WN (space group P63mc), (10-10) surface, 7.6 Å film; LDA; computed Eg 0.0 eV
InSe (space group R3m); HSE03; computed minimum direct band gap 0.891 eV; vs lab value: smallest direct gap 1.35 eV (rhombohedral)